Calculated properties

| crystal | space group | functional | remark | result |
|---|---|---|---|---|
| ordered Ga0.375Al0.625Sb0.25As0.75 | Cm | r²SCAN | - | average volume per atom 24.3 Å3/atom |
| Ru2Ni | P-3m1 | AM05 | without LO-TO splitting | highest phonon wavenumber at q = 0 (without LO–TO splitting) 254 1/cm |